Computed values

DD-RSH-CAM gives interstitial Zn (Znᵢ) in ordered Ga₀.₂₅Al₀.₇₅P (P4̄3m) (chemically ordered alloy) a distance between Zn and its nearest neighbor P in the +2 charge state of 2.40 Å.